Calculated properties

orthorhombic NpAuKTe3 in Cmcm; r2SCAN+rVV10; mean net atomic charge of K from Bader analysis 0.81 e; mean net atomic charge of Au from Bader analysis -0.42 e; mean net atomic charge of Np from Bader analysis 1.70 e; mean net atomic charge of Te from Bader analysis -0.69 e
tetragonal AgSc5 in P4/mmm; DFT (r2SCAN); mean net atomic charge of Ag from Bader analysis -1.80 e
rhombohedral PtNi8Y3 in R3m; DFT (r2SCAN); mean net atomic charge of Y from Bader analysis 1.58 e; mean net atomic charge of Ni from Bader analysis -0.47 e; mean net atomic charge of Pt from Bader analysis -1.02 e
trigonal NpCdLaO6 in P-31c; DFT (r2SCAN); mean net atomic charge of La from Bader analysis 2.28 e; mean net atomic charge of Cd from Bader analysis 1.36 e; mean net atomic charge of Np from Bader analysis 2.92 e; mean net atomic charge of O from Bader analysis -1.09 e
trigonal SnRh3Hf2 in P-3m1; DFT (r2SCAN); mean net atomic charge of Hf from Bader analysis 1.73 e; mean net atomic charge of Rh from Bader analysis -1.20 e; mean net atomic charge of Sn from Bader analysis 0.13 e
monoclinic SnLa4As2Te in P2/m; r2SCAN+rVV10; mean net atomic charge of La from Bader analysis 1.59 e; mean net atomic charge of Sn from Bader analysis -1.59 e; mean net atomic charge of As from Bader analysis -1.71 e; mean net atomic charge of Te from Bader analysis -1.32 e
orthorhombic MgY3N in Pmmm; DFT (r2SCAN); mean net atomic charge of Y from Bader analysis 1.09 e; mean net atomic charge of Mg from Bader analysis -1.17 e; mean net atomic charge of N from Bader analysis -2.09 e
monoclinic GaFeKF6 in C2/c; r2SCAN+U; mean net atomic charge of K from Bader analysis 0.92 e; mean net atomic charge of Fe from Bader analysis 1.60 e; mean net atomic charge of Ga from Bader analysis 2.19 e; mean net atomic charge of F from Bader analysis -0.78 e